{"compound": "W2SSe3", "space_group": "No. 11", "system": "2D form, 1 layer thick", "method": "HSE06@PBE", "remark": "doubtful", "E_vac − E_VBM [eV]": 5.22}
{"compound": "W2S3Te", "space_group": "Imm2", "system": "neutral S-on-W antisite (site 3 of 3), 24-atom cell", "method": "PBE+D3(BJ)", "average outward movement of the atoms coordinating the defect site [Å]": 0.035, "largest host-atom relaxation distance [Å]": 0.097}
{"compound": "L10 PdCo", "method": "revPBE", "net spin moment [μB/atom]": 1.15, "experiment": "PdCo (phase not stated): saturation moment per atom 1.16 μB"}
{"compound": "normal spinel SnZn2O4", "system": "neutral oxygen-site vacancy, 28-atom supercell, elemental reference states", "method": "LDA", "remark": "doubtful: it includes the strain energy of another functional's geometry", "E_f [eV]": 3.09}
{"compound": "YScInN3", "space_group": "I4mm", "method": "SevenNet-l3i5 (machine-learned potential)", "second-order elastic constant C44 [GPa]": 93.22, "Poisson's ratio (Hill)": 0.255, "longitudinal sound velocity vl (polycrystalline) [km s⁻¹]": 6.741, "transverse wave speed cT in a polycrystalline solid [km s⁻¹]": 3.869, "θD from the mean sound velocity [K]": 540.8}
{"compound": "Co2Sc", "space_group": "No. 227", "system": "neutral hydrogen in an interstitial position, supercell size: 24 atoms", "method": "PBE", "remark": "doubtful", "M_tot per cell [Bohr magnetons]": 14.88}
{"compound": "Pd4Se(001) surface", "space_group": "No. 114", "system": "d_slab = 8.5 Å", "method": "r2SCAN", "density of states within about 0.2 eV of the Fermi energy [states/eV per atom]": 0.707}
{"compound": "Li2CdSiGe2", "space_group": "R3m", "system": "(11-20) surface, 8.7 Å film", "method": "PBE", "remark": "doubtful", "density of states within about 0.2 eV of the Fermi energy [states/eV per atom]": 0.115}
{"compound": "wurtzite AlN", "system": "neutral nitrogen-site vacancy, 36-site supercell, μ_Al at the Al-rich limit", "method": "PBE", "E_f [eV]": 3.10}
{"compound": "In2CO(11-20) surface", "space_group": "No. 156", "system": "d_slab = 5.5 Å", "method": "SevenNet-l3i5 (machine-learned potential)", "γ_surf [J m⁻²]": 0.99}
{"compound": "rock-salt LaAs(001) surface", "space_group": "No. 225", "system": "d_slab = 9.3 Å", "method": "PBE+D3(BJ)", "γ_surf [J m⁻²]": 0.84}
{"compound": "IrRu5", "space_group": "No. 155", "system": "neutral iridium-site vacancy, supercell size: 24 atoms", "method": "rSCAN", "density of states within about 0.4 eV of the Fermi energy [states/eV per atom]": 0.904}